With Boltzmann transport at a constant relaxation time (r2SCAN's bands fitted to HSE06's, with spin-orbit coupling), we obtain for cesium nickel sulfide (Cs$_2$Ni$_3$S$_4$) in Fmmm, no. 69 (temperature: 600, bands: hse06, doping: 21) an n-type Seebeck coefficient S (CRTA, n = 10²¹ cm⁻³, T = 600 K) of -146 μV/K, a m*$_{cond}$ (n-type, n = 10²¹ cm⁻³, T = 600 K) of 1.55 mₑ, an electron complexity factor at 600 K and n = 10²¹ cm⁻³ of 2.6, a maximum n-type power factor at 600 K (τ = 10 fs) of 40.1 μW/(cm K²), a best-axis power factor S²σ at optimal electron doping at 600 K for a relaxation time of 10 fs of 56.7 μW/(cm K²) and a ratio of the maximum n-type power factor along the best axis to the worst-axis power factor at the same carrier concentration and 600 K of 5.3.